When a Zn atom (bonded to 4 O; 3.45 Å from the defect) at interstitial H (charge -1; as a hydroxyl; nearest metals Ga at 2.6 Å, Zn at 2.6 Å, Zn at 2.7 Å, In at 3.0 Å and Ga at 3.2 Å) in amorphous InGaZnO<sub>4</sub> is calculated with r²SCAN (remark: not checked against measurements; a learned potential made the glass; it may ionize in a larger cell; metals trap two of the electrons, and in HSE06 such forms are almost never as stable as charge +1; includes a lasting rearrangement of the glass; without the cell's charged background, about 0.2 eV higher per unit of positive charge; with the core hole its sign may differ), the initial-state Zn 1s core-level shift (CLS) from the mean Zn binding energy in the defect-free film is 0.00 eV and the initial-state contribution to the Zn 1s binding energy shift, referenced to the same atom with no defect present is -0.03 eV.
We ran RPBE//rev-vdW-DF2 on the reaction Ir(MeCp)* + O* → Ir(cyclo[C(CH2)CHCHCHCH])* + OH* on Ir(111) (remark: the barrier may be too low, as DFT didn't follow the whole path) and found that its activation energy E<sub>a</sub> (reference: reactants adsorbed separately) is 1.37 eV.
We ran PBEsol + Landauer transport on N at the Σ11 (113)[1-10] STGB in fcc Cu (interstitial solute, N/A = 1.18 nm⁻²) (remark: the same calculation in r2SCAN missed its lab check on pure metals' clean boundaries; may not be converged) and found that its excess specific resistance relative to the clean boundary is 0.155 fΩ m², its RA is 0.220 fΩ m², its electron reflection coefficient R (mean) is 20.0 % and its Landauer conductance divided by cross-sectional area is 0.9089 ×10¹⁵ S/m².
We ran r²SCAN-D4//ωB97X-D3(BJ) on the gas-phase ligand exchange GeH4 + SiH2Cl2 → GeH3Cl + SiH3Cl (remark: not checked against measurements) and found that its enthalpy change from reactants to products at 298 K is 30.7 kJ/mol.
When the gas-phase reaction Re(CO)4 → Re(CO)3 + CO is calculated with ωB97M-V//PBE0-D3(BJ) (remark: not checked against measurements), the bond dissociation enthalpy (BDE) at 298 K is 196.6 kJ/mol, the Gibbs free energy change of the reaction at 298 K and 1 bar is 149 kJ/mol, the Gibbs free energy change of the reaction at 500 K and 1 bar is 115 kJ/mol and the Gibbs free energy change of the reaction at 700 K and 1 bar is 82 kJ/mol.
We ran r²SCAN+rVV10 on rescaled rev-vdW-DF2 geometries on an interstitial oxygen impurity just beneath the (0001) face of ruthenium (areal oxygen concentration 1.7 nm⁻², lowest-energy configuration with the atom 2.15–4.3 Å below the surface) (remark: the same calculation in rev-vdW-DF2 missed its lab check on pure metals) and found that its absorption energy E<sub>abs</sub> (O from gaseous H<sub>2</sub>O minus H<sub>2</sub>, negative values exothermic) is 3.65 eV and its energy referenced to oxygen adsorbed on the surface is 4.33 eV.
We ran B3LYP-D4/C-PCM on the second transition state in the aqueous cleavage of the Si-O bond of Si(OH)3-OB(OH)3⁻ (a cluster model of borosilicate glass) by OH⁻ (3 further explicit waters, etchant at 1 mol/L, associative path; at this point: Si-O breaks and H transfer) (remark: continuum solvation is poor at so high a charge) and found that its d(Si–O) for the bond to the leaving group is 1.904 Å and its magnitude of the imaginary wavenumber is 651 cm⁻¹.
We ran scalar-relativistic r²SCAN on an isolated pair of neutral P and Cs atoms (lowest electronic state found) and found that its energy of the second-lowest electron configuration found relative to the lowest at r = 2.2 Å is 0.64 eV, its energy of the second-lowest electron configuration found relative to the lowest at r = 2.4 Å is 0.22 eV and its energy of the second-lowest electron configuration found relative to the lowest at r = 2.6 Å is 0.60 eV.
We ran PBEsol on HSE06 geometries on H<sub>i</sub> in beta-Si<sub>3</sub>N<sub>4</sub> (charge 0, spin 1/2, about C3h symmetry, nucleus: H with 3 N at 2.43 to 2.44 Å and 3 Si at 2.68 to 2.69 Å, part of the defect and with the most spin) (remark: this charge is never the stable one) and found that its ¹H Fermi contact coupling is 1251 MHz, its electron–nuclear dipolar coupling A<sub>dip</sub> of ¹H (A∥ = A<sub>iso</sub> + 2A_dip) is 1.02 MHz and its Voronoi spin population of the atom is 0.765 electrons.
When a free pair of neutral palladium and lanthanum atoms (zero of energy at infinitely separated atoms, lowest electronic state obtained) is calculated with scalar-relativistic CCSD(T) (remark: not checked against measurements), the interatomic potential at 0.6 Å is 1941.0 eV, the interatomic potential at 0.7 Å is 1124.8 eV, the interatomic potential at 0.8 Å is 693.8 eV, the interatomic potential at 0.9 Å is 431.7 eV, the interatomic potential at 1 Å is 265.3 eV and the interatomic potential at 1.1 Å is 162.7 eV.
We ran r²SCAN on diamond-structure Ge (Fd-3m) in which Sn replaces 0.463% of the atoms (N_Sn = 2.0×10²⁰ cm⁻³) (regularly spaced neutral dopants, constrained to the pristine r2SCAN cell) and found that its average linear lattice strain if the cell were allowed to relax is 0.073 % and its linear lattice strain per unit dopant concentration is 3.62 Å³.
When an O atom (neighbours Zn at 1.86 Å (which has 3 O), In at 2.17 Å (5 O), In at 2.21 Å (5 O), Zn at 2.35 Å (5 O)) in amorphous In-Ga-Zn oxide (In:Ga:Zn = 3:1:2) (defect-free, quenched sample 3, 1 eV broadening, energy scale calibrated to ZnO's measured peak) is calculated with r²SCAN with half a core hole (remark: such values missed their lab check; a learned potential made the glass), the oxygen K-edge photoabsorption onset (defined by σ reaching 0.25 Mb) is 531.37 eV, the center of gravity of the O K-edge absorption from 528 to 548 eV is 538.41 eV, the photon energy of the 1st of 2 absorption maxima at the oxygen K edge is 533.6 eV and the O K-edge photoabsorption peak location (no. 2 of 2) is 538.0 eV.
We ran scalar-relativistic r²SCAN on an isolated pair of neutral Li atoms (lowest electronic state found, relative to the separate atoms) (remark: not checked against measurements) and found that its interatomic potential at 0.05 Å is 2025.0 eV, its interatomic potential at 0.07 Å is 1318.3 eV, its interatomic potential at 0.1 Å is 812.8 eV, its interatomic potential at 0.125 Å is 591.7 eV, its interatomic potential at 0.15 Å is 452.2 eV and its interatomic potential at 0.2 Å is 291.1 eV.
When Si<sub>2</sub>H<sub>6</sub> adsorbate on clean α-quartz SiO<sub>2</sub>(0001), siloxane-terminated (molecular adsorption, coverage 0.70 nm⁻²) is calculated with r²SCAN+rVV10 (remark: not checked against measurements), the E<sub>slab</sub>+ads − E<sub>slab</sub> − E<sub>ads</sub>,free is -0.23 eV.
We ran r²SCAN with semicore states on an O atom (bonded to 3 Ga at 1.81 to 1.96 Å) in amorphous Ga<sub>2</sub>O<sub>3</sub> (defect-free quenched configuration #1) (remark: such values missed their lab check; a learned potential made the glass) and found that its ¹⁷O quadrupolar coupling constant C_Q is 6.08 MHz.
When an extra C atom in amorphous Ta36Si14N50 (mean over cells, without zero-point energy) is calculated with r²SCAN (remark: not checked against measurements; the glass itself settled at a site, which makes this unsure; for H in metallic glasses such barriers are mostly above the measured ones; a learned potential made the glass), the diffusion activation energy is 2.88 eV.
We ran B2GP-PLYP-D3(BJ)//ωB97X-D3(BJ) on the gas-phase dissociative ionization e⁻ + Zr(NH2)2(NMe2) → Zr(NH2)2⁺ + NMe2 + 2 e⁻ (remark: not checked against measurements) and found that its thermodynamic threshold (T = 0 K) is 10.06 eV.
When gaseous MoOCl(OH) (name: chloro(hydroxo)oxomolybdenum) is calculated with ωB97X-D3(BJ), the E<sub>ZPE</sub> is 0.460 eV, the lowest harmonic frequency is 109 cm⁻¹ and the maximum harmonic wavenumber ν̃_max is 3942 cm⁻¹.
When Pca2₁ ZrO<sub>2</sub> with Y on 3.12% and Ta on 3.12% of the cation sites (σ = 0, Zr<sub>30</sub>YTaO<sub>64</sub> SQS (one configuration), monodomain, direction 1 = longest axis, direction 3 = +P defined from the fluorite structure) is calculated with r²SCAN+rVV10 (remark: not checked against measurements), the C<sub>11</sub> is 369 GPa, the C<sub>22</sub> is 385 GPa, the C<sub>33</sub> is 370 GPa, the C<sub>23</sub> is 125 GPa, the C<sub>13</sub> is 108 GPa and the C<sub>12</sub> is 144 GPa.
We ran PBEsol on monoclinic (P21/c) Hf0.5Zr0.5O2 with Gd on 12.5% of the cation sites, Ce on 6.25% of the cation sites and compensating vacancies on 3.12% of the O sites (stress-free, one quasi-random Hf13Zr13Gd4Ce2O62 cell) and found that its tr(ε^S)/3 (static, relative) is 20.3, its smallest principal component of the clamped static dielectric tensor is 17.9, its intermediate principal static dielectric constant (strain-clamped) is 20.7 and its largest principal static dielectric constant at fixed strain is 22.2.
We ran binary-encounter-Bethe (BEB) theory on Hartree-Fock orbitals with an ωB97M-V threshold on gaseous Mo(NtBu)2(NH2) (name: amidobis(tert-butylimido)molybdenum) (remark: not checked against measurements; Hartree-Fock's electronic state may differ from DFT's) and found that its total electron impact ionisation cross-section at 50 eV is 29.4 Å², its total electron impact ionisation cross-section at 70 eV is 31.5 Å², its total electron impact ionisation cross-section at 100 eV is 30.9 Å², its total electron impact ionisation cross-section at 200 eV is 24.8 Å², its total electron impact ionisation cross-section at 500 eV is 14.6 Å² and its total electron impact ionisation cross-section at 1000 eV is 8.90 Å².
We ran r²SCAN-D4//ωB97X-D3(BJ) on gaseous ZnCl(OtBu) (name: (tert-butoxo)chlorozinc) (remark: not checked against measurements) and found that its vertical IE is 9.30 eV, its first adiabatic ionization energy is 9.00 eV, its adiabatic EA is 0.85 eV and its anion vertical electron detachment energy (VEDE) is 2.24 eV.
We ran r²SCAN on r²SCAN+rVV10 geometries on an O atom (bonded to 3 Rh of the surface) of reacted RuO4 (split into O3Ru (on Rh) and O (on Rh)) on Rh(111) (clean surface) (coverage = 1.01/nm2) (remark: other products may be lower) and found that its net Bader charge of the oxygen atom in the ground state is -0.74 e, its net Bader charge of the core-ionized oxygen atom, core-hole charge included is -0.61 e and its Bader electrons gained by the adsorbate upon core-hole creation (overestimates the charge transfer) is 0.90.
We ran PBE0-D3(BJ)//ωB97X-D3(BJ) on the gas-phase dissociative ionization e⁻ + ZnEt(tBu) → ZnEt + tBu⁺ + 2 e⁻ (remark: not checked against measurements) and found that its thermodynamic threshold (T = 0 K) is 9.04 eV.
When the gas-phase electron-impact dissociative ionization RhHF<sub>2</sub> + e⁻ → F⁺ + RhHF + 2e⁻ is calculated with B2GP-PLYP-D3(BJ)//ωB97X-D3(BJ) (remark: not checked against measurements), the thermodynamic threshold (T = 0 K) is 21.23 eV.
We ran one-shot HSE06 on r²SCAN+rVV10 orbitals and geometries on an isolated slab with 5 metal-atom layers built from bulk P42/nmc ZrO<sub>2</sub> in the (101) orientation (HCl adsorbed on both surfaces at 1 per 45 Å² each, indexed to lattice parameters 3.6, 3.6 and 5.2 Å) (remark: not checked against measurements; sensitive to the arrangement of H; the k-mesh can miss a band edge) and found that its two-surface average ionization energy (IE) is 8.34 eV, its mean of the top- and bottom-surface EAs is 2.92 eV and its computed E<sub>g</sub> (counting any surface states) is 5.43 eV.
When an O atom (in Cl2MoO2; bonded to Mo) of reacted MoO2Cl2 (inserted into a surface Si-Si bond) on Si(100)-(2×1) with one OH and one H coadsorbed on each dimer in a non-alternating arrangement along the row (coverage = 0.85/nm2) is calculated with PBEsol ΔSCF on r²SCAN+rVV10 geometries (remark: its lab check passed, but had no case like this; other products may be lower; less sure, as electrons probably drifted into a level that the hole pulls down), the O 1s XPS peak position on a binding-energy scale zeroed at the adsorbate-free surface's vacuum level and calibrated with one measured line is 535.43 eV.
We ran transition-state theory on rev-vdW-DF2//r²SCAN+rVV10 on the reaction N-H* + HfCl4 → N-HfCl3* + HCl on θ-TaN(0001), with a full layer of NH in the places of the next N (0.89 nm² slab cell, gas phase at 10 Pa) (remark: this method missed its lab check on sticking probabilities; its electronic state is in doubt) and found that its log10 of net reaction events per site per second at 150 °C, disregarding competing reactions is 4.2, its log10 of net reaction events per site per second at 250 °C, disregarding competing reactions is 4.1, its log10 of net reaction events per site per second at 350 °C, disregarding competing reactions is 4.1 and its log10 of net reaction events per site per second at 450 °C, disregarding competing reactions is 4.0.
We ran HSE06 on r²SCAN+rVV10 geometries on parallel-stacked bilayer WSe<sub>2</sub> in AbA BcB registry (in-plane lattice strained +1% along both axes, site letters run upward, cations lowercase and anions uppercase) (remark: not checked against measurements) and found that its absolute Γ-point VBM position (referenced to the vacuum above) is -5.373 eV, its projected weight of the highest-energy valence band state on layer 1 from the bottom is 47 %, its projected weight of the highest-energy valence band state on layer 2 from the bottom is 53 %, its CB edge position (K point) vs. top vacuum level is -3.695 eV, its fraction of the CBM state localized on layer 1 from the bottom is 100 % and its fraction of the CBM state localized on layer 2 from the bottom is 0.00 %.
When Ge<sub>Si</sub> in NiSi in No. 62 (rich conditions defined by equilibrium with the elemental solids or by vacancy formation energies falling to zero, other intermetallic or compound phases disregarded) is calculated with RPBE on r²SCAN geometries (remark: not checked against measurements), the dissolution energy of Ge from bulk Ge (Ni-rich) is -0.44 eV and the dissolution energy of Ge from bulk Ge (Si-rich) is 0.48 eV.
When the gas-phase ion-pair formation e⁻ + CuCl(NMe3) → Cu(NMe3)⁺ + Cl⁻ + e⁻ is calculated with PBE0-D3(BJ)//ωB97X-D3(BJ) (remark: not checked against measurements), the thermodynamic threshold (T = 0 K) is 7.00 eV.
We ran r²SCAN+rVV10 on TiO<sub>2</sub> (anatase, 16 f.u.) with Ti partially replaced by 2 Ga and 1 Mo (lowest-energy config. found, stress = 0, SG P-4m2) (remark: not checked against measurements) and found that its effective coordination number (ECoN) of Ga is 5.9, its largest deviation of Ga from its ideal lattice site is 0.02 Å, its ⟨Mo–X⟩ bond length is 1.899 Å, its minimum bond length around Mo is 1.871 Å, its effective coordination number (ECoN) of Mo is 5.9 and its largest deviation of Mo from its ideal lattice site is 0.00 Å.